Simulation summary

Within GGA-PBEsol, tetragonal PdRh2 in I4/mmm, #139 is found to have an elastic Debye temperature of 427.8 K.

orthorhombic CoHfZn in Cmcm, #63 was studied in HSE06, where its elastic Debye temperature equals 352.2 K.

MgY3O in Pmmm was studied in HSE06, where its elastic Debye temperature equals 338.5 K.

Within GGA-PBEsol, orthorhombic O5Y2Zr in Cmcm, #63 is found to have an elastic Debye temperature of 493.3 K.

PbAl2S4 in I422 was studied in PBEsol+SOC, where its elastic Debye temperature equals 283.0 K.

Within GGA-PBEsol, monoclinic Ag3Co3S5Se in Cm, #8 is found to have an elastic Debye temperature of 296.1 K.

ZnAl2TiO6 in R3 was studied in LDA+U, where its elastic Debye temperature equals 755.2 K.

Within GGA-PBEsol, tetragonal NiPt2Ta in I-4m2, #119 is found to have an elastic Debye temperature of 337.4 K.

Within GGA-PBEsol, rhombohedral GeI3Tl in R-3, #148 is found to have an elastic Debye temperature of 88.42 K.

Within GGA-PBEsol, KBa2BiO5 in Immm is found to have an elastic Debye temperature of 262.3 K.

Within Stillinger-Weber (force field), monoclinic Cd3Se4TeZn2 in Cm, #8 is found to have an elastic Debye temperature of 252.7 K.

Within GGA-PBEsol, triclinic Ba4Ge2S7Se in P1, #1 is found to have an elastic Debye temperature of 211.7 K.